InGa4PBi4 (R3m) (on the lattice of InGa4PSb4) was studied in optB88-vdW, where its density of states within about 0.2 eV of the Fermi energy equals 0.124 states/eV per atom.
Within SOGGA11, the Mg-Ta-In compound Mg2TaIn (P4/mmm) is found to have an atomic volume of 20.7 Å³/atom.
Pb2La2S3OCl2 (Pm) was studied in DFT (PBEsol) (remark: without LO-TO splitting), where its highest Γ-point phonon frequency equals 429 cm⁻¹.
Within DFT (LDA), Li2CdSiTe4 (I-42m) is found to have a lowest zone-center optical phonon frequency (negative if imaginary) of 35.53 cm⁻¹.
Within DFT (PBEsol), TaGe (tantalum germanide) (I41md) (on the lattice of TaP) is found to have a lowest zone-center optical phonon frequency (negative if imaginary) of 107.7 cm⁻¹.
Within hybrid DFT (HSE06), Mg2BiAsP2 (P1) (remark: doubtful: the cell and its end members may not have kept one structure) is found to have an E_mix (ref. Mg2AsP3 and Mg2Bi3As, both C2) of 28.61 meV/atom.
Zr2S2SeTe (P3m1) (+1% biaxial strain in the (0001) plane) was studied in rVV10, where its atomic volume equals 26.1 Å³/atom.
cubic dititanium carbide was studied in HSEsol, where its computed band-gap energy equals 0.00 eV.
Within DFT (r2SCAN), CdTa2O6 (C2/m) is found to have an average Cd-site bond length (6 nearest neighbors) of 2.340 Å.
MgZrN2 (I41/amd) (-2% biaxial strain in the (001) plane) was studied in revM11, where its computed band-gap energy equals 6.80 eV.
Within hybrid DFT (HSE06), HgZnCd2Te4 (mercury zinc cadmium telluride) (Pmm2) is found to have a computed band-gap energy of 1.13 eV.
Within DFT (PBEsol), the Ti-Ni-Ag compound Ti2NiAg (P4mm) is found to have a Debye temperature (elastic) of 383.1 K.